We ran PBE+D4 on AlGaCu(1 1 0) in F-43m (film thickness 10.1 Å) (remark: doubtful) and found that its density of states within about 0.2 eV of the Fermi level is 0.280 states/eV per atom. We ran DFT-PBEsol on the (11-20) surface of NiPt in R-3m (9.4 Å film) and found that its density of states within about 0.2 eV of the Fermi level is 1.596 states/eV per atom, its spin polarisation near the Fermi level is -60.61 % and its largest spin moment on one atom is 0.888 μB. When the (0001) surface of Nb3S4 in P63/m (5.0 Å film) is calculated with DFT-PBEsol, the density of states within about 0.2 eV of the Fermi level is 0.409 states/eV per atom. We ran DFT (LDA) on In4Cu in Ccce (remark: doubtful) and found that its density of states within about 0.2 eV of the Fermi level is 0.355 states/eV per atom. We ran DFT (LDA) on marcasite FeTe2(0 1 0) in Pnnm (film thickness 9.1 Å) (remark: doubtful) and found that its density of states within about 0.2 eV of the Fermi level is 0.915 states/eV per atom. We ran RPBE on ZrSi2(0 0 1) in Fddd (film thickness 11.2 Å) and found that its density of states within about 0.2 eV of the Fermi level is 0.464 states/eV per atom. We ran DFT-PBE on the (001) surface of PdSe2 in Pa-3 (6.2 Å film) (remark: doubtful) and found that its density of states within about 0.2 eV of the Fermi level is 0.262 states/eV per atom. When NiPdGeSi(0 1 0) in P2_1/m (film thickness 3.4 Å) is calculated with DFT (LDA), the density of states within about 0.2 eV of the Fermi level is 0.470 states/eV per atom. We ran r2SCAN+rVV10 on Ni2LaP2(1 0 0) in I4/mmm (film thickness 4.0 Å) and found that its density of states within about 0.2 eV of the Fermi level is 0.551 states/eV per atom. We ran DFT-PBE on the (100) surface of Ti6CN5 in C2/m (13.6 Å film) and found that its density of states within about 0.2 eV of the Fermi level is 0.411 states/eV per atom. When NiPt2Co in Pmmm is calculated with DFT-PBEsol, the density of states within about 0.2 eV of the Fermi level is 1.177 states/eV per atom, the mean Fermi velocity is 3.151 10⁵ m/s, the spin polarisation near the Fermi level is -47.57 % and the largest spin moment on one atom is 1.885 μB. We ran vdW-DF-cx on Ni2CoFe5(0 1 0) in Cmm2 (film thickness 9.6 Å) and found that its density of states within about 0.2 eV of the Fermi level is 1.090 states/eV per atom, its spin polarisation near the Fermi level is -34.85 % and its largest spin moment on one atom is 2.949 μB. When CrMoSi2 in P2_1 is calculated with DFT (LDA), the density of states within about 0.2 eV of the Fermi level is 0.888 states/eV per atom. We ran DFT-PBEsol on MoWNb2(0 1 0) in Cmm2 (film thickness 6.9 Å) and found that its density of states within about 0.2 eV of the Fermi level is 1.111 states/eV per atom. We ran r2SCAN+D4 on a film, in (100) orientation, of BaSi (~7 Å thick, outermost Ba replaced by La) and found that its density of states within about 0.2 eV of the Fermi level is 1.053 states/eV per atom. We ran DFT-r2SCAN on a film, in (110) orientation, of AlTi (~8 Å thick ({100} of the parent cubic lattice), outermost Al replaced by Ga) and found that its density of states within about 0.2 eV of the Fermi level is 0.645 states/eV per atom, its spin polarisation near the Fermi level is -14.06 % and its largest spin moment on one atom is 0.818 μB. When HgPt3 in Pm-3m is calculated with DFT-PBEsol, the density of states within about 0.2 eV of the Fermi level is 0.991 states/eV per atom and the mean Fermi velocity is 3.857 10⁵ m/s. We ran DFT-PBEsol on CuIrBeLi(1 1 0) in F-43m (film thickness 5.9 Å) and found that its density of states within about 0.2 eV of the Fermi level is 0.423 states/eV per atom. When the (100) surface of BaMgSi in P4/nmm (11.5 Å film) is calculated with DFT-PBEsol, the density of states within about 0.2 eV of the Fermi level is 0.326 states/eV per atom. We ran DFT-PBE on CrN(11-20) in P-6m2 (film thickness 8.0 Å) and found that its density of states within about 0.2 eV of the Fermi level is 0.692 states/eV per atom, its spin polarisation near the Fermi level is 6.88 % and its largest spin moment on one atom is 1.731 μB. When a (001) film of CoAl2 (about 8 Å thick) is calculated with DFT-PBE (remark: doubtful), the density of states within about 0.2 eV of the Fermi level is 1.182 states/eV per atom. When the (11-20) surface of CoAl3 in R-3m (7.0 Å film) is calculated with DFT-r2SCAN, the density of states within about 0.2 eV of the Fermi level is 0.509 states/eV per atom, the spin polarisation near the Fermi level is -13.53 % and the largest spin moment on one atom is 1.527 μB. We ran DFT-PBEsol on bcc Au(1 1 0) (film thickness 6.9 Å) and found that its density of states within about 0.2 eV of the Fermi level is 0.299 states/eV per atom. We ran PBE+D3(BJ) on a nanosheet of W3NbS8 in Cm (1 monolayer) and found that its density of states within about 0.2 eV of the Fermi level is 0.317 states/eV per atom. When MnP-type NiGe(0 1 0) (film thickness 6.9 Å) is calculated with DFT-r2SCAN, the density of states within about 0.2 eV of the Fermi level is 0.469 states/eV per atom. We ran DFT-PBEsol on W3Ti(0 1 0) in Cmmm (film thickness 9.0 Å) (remark: doubtful) and found that its density of states within about 0.2 eV of the Fermi level is 0.964 states/eV per atom. When a film, in (100) orientation, of Ta6C5Si (~10 Å thick ({110} of the parent cubic lattice), outermost Ta replaced by Nb) is calculated with DFT-r2SCAN, the density of states within about 0.2 eV of the Fermi level is 0.370 states/eV per atom. When AgHf2 in I4/mmm is calculated with DFT-PBE, the density of states within about 0.2 eV of the Fermi level is 0.415 states/eV per atom and the mean Fermi velocity is 4.652 10⁵ m/s. We ran DFT-PBE on In3La(1 1 1) in Pm-3m (film thickness 5.5 Å) and found that its density of states within about 0.2 eV of the Fermi level is 0.549 states/eV per atom. We ran vdW-DF2 on CoRh(10-10) in P6_3/mmc (film thickness 6.8 Å) and found that its density of states within about 0.2 eV of the Fermi level is 1.538 states/eV per atom, its spin polarisation near the Fermi level is -32.70 % and its largest spin moment on one atom is 1.897 μB. When hcp Zn(0001) in P6_3/mmc (film thickness 20.9 Å) is calculated with DFT-PBE, the density of states within about 0.2 eV of the Fermi level is 0.190 states/eV per atom. When pyrite CoS2(0 0 1) (film thickness 8.1 Å) is calculated with DFT-PBEsol, the density of states within about 0.2 eV of the Fermi level is 0.480 states/eV per atom and the largest spin moment on one atom is 0.000 μB.